{"compound": "SrCu2Au3", "space_group": "P6/mmm, hexagonal", "method": "r²SCAN", "stiffness coefficient c11 [GPa]": 124, "stiffness coefficient c12 [GPa]": 79.6, "stiffness coefficient c13 [GPa]": 82.2, "stiffness coefficient c33 [GPa]": 174, "stiffness coefficient c44 [GPa]": 40.4}
{"compound": "AuSn2Se", "space_group": "R-3m, rhombohedral", "method": "r2SCAN+rVV10", "stiffness coefficient c11 [GPa]": 87.7, "stiffness coefficient c12 [GPa]": 44.7, "stiffness coefficient c13 [GPa]": 64.2, "stiffness coefficient c33 [GPa]": 110, "stiffness coefficient c44 [GPa]": 39.4, "stiffness coefficient c14 [GPa]": 16.7}
{"compound": "Ba9Nb2O(CN2)N8", "space_group": "P-1, triclinic", "method": "r²SCAN", "stiffness coefficient c11 [GPa]": 91.3, "stiffness coefficient c12 [GPa]": 39.8, "stiffness coefficient c13 [GPa]": 48.7, "stiffness coefficient c22 [GPa]": 89.0, "stiffness coefficient c23 [GPa]": 37.6, "stiffness coefficient c33 [GPa]": 116}
{"compound": "PdSiSe", "space_group": "Pca21, orthorhombic", "method": "r²SCAN", "stiffness coefficient c11 [GPa]": 231, "stiffness coefficient c12 [GPa]": 66.5, "stiffness coefficient c13 [GPa]": 61.5, "stiffness coefficient c22 [GPa]": 205, "stiffness coefficient c23 [GPa]": 51.5, "stiffness coefficient c33 [GPa]": 243}